DFT results

formula & symmetry & case & method & remark & formation energy per atom [eV per atom] \\
\hline
tetragonal CGaTi3 & #127 & - & LDA & doubtful: it includes the strain energy of another functional's geometry & -0.7 \\
tetragonal CdHg2Te3 & #119 & - & GGA-PBEsol & - & -0.2 \\
Ta3Al2 & P4/mbm & - & r2SCAN+SOC & doubtful: it includes the strain energy of another functional's geometry & -0.3 \\
Ge5Si & P21/m & - & HSE & - & 0.0 \\
tetragonal Ge4Nb2Sb4TaV & #107 & - & GGA-PBEsol & - & -0.3 \\
LaPdGeN & P4/nmm & - & GGA-PBEsol & - & -1.0 \\
B11 AuTi & #129 & - & LDA & doubtful: it includes the strain energy of another functional's geometry & -0.5 \\
ZnCd3STe3 & R3m & - & HSE & - & -0.6 \\
monoclinic AlNb2Ta2V & #12 & - & GGA-PBEsol & - & 0.0 \\
TaAsO5 & P4/n & - & GGA-PBEsol & - & -2.1 \\
orthorhombic Ag2CdS2Se2Sn & #42 & - & r²SCAN & - & -0.4 \\
orthorhombic In5Lu3 & #65 & - & r2SCAN+SOC & doubtful: it includes the strain energy of another functional's geometry & -0.5 \\
monoclinic Ga2InO6Sc & #15 & - & MACE-MPA-0 (machine-learned potential) & - & -2.4 \\
monoclinic Au2NiSn4 & #12 & - & r²SCAN & - & -0.1 \\
orthorhombic Fe2O6PbSn & #31 & - & rMS-RPBEl & not the ground state; doubtful: it includes the strain energy of another functional's geometry & -1.0 \\
rhombohedral KRhSe2 & #166 & - & r²SCAN & - & -0.9 \\
monoclinic Al2As2Ga2InP3 & #8 & - & LDA & doubtful: it includes the strain energy of another functional's geometry & -0.4 \\
trigonal Ba3O9PbZr2 & #164 & - & mBEEF & - & -3.1 \\
orthorhombic K2PdTe2 & #36 & - & GGA-PBEsol & - & -0.8 \\
monoclinic AlAs3GaIn2P & #8 & - & GGA-PBEsol & - & -0.3 \\
monoclinic Cd4Hg2Se5Te & #8 & - & GGA-PBEsol & - & -0.4 \\
hexagonal SeTeZr & #186 & 2D form, 1 layer & r²SCAN & doubtful: it includes the strain energy of another functional's geometry & -1.3 \\
Zr4MoGe3 & I4/mcm & - & r2SCAN+rVV10 & - & -0.8 \\
rhombohedral Cu3Sr & #166 & - & MACE-MPA-0 (machine-learned potential) & - & -0.1 \\
Cu8Ni4InSn3 & I4mm & - & HSE & doubtful: it relaxed to a cell whose proportions differ from the given one's by over 8% & -0.1 \\
monoclinic As4HfNi4TiZr & #6 & - & BEEF-vdW & doubtful: it includes the strain energy of another functional's geometry & -0.7 \\
tetragonal Al12Nb5TaTi6 & #107 & - & PET-OMAD-S (machine-learned potential) & - & -0.3 \\
Sr4Ni4SbAs3N2 & P1 & - & HSE & doubtful: it includes the strain energy of another functional's geometry & -0.6 \\
monoclinic CdInNaS4Zn & #8 & - & MACE-MPA-0 (machine-learned potential) & - & -0.7 \\
tetragonal ordered Hg0.5Zn0.5Te & #122 & - & SCAN+rVV10 & - & -0.3 \\
trigonal Ca2CuNi3Si2 & #156 & - & HSE & doubtful: it includes the strain energy of another functional's geometry & -0.5 \\
monoclinic OS3Si2 & #5 & - & AM05 & doubtful: it includes the strain energy of another functional's geometry & -1.1 \\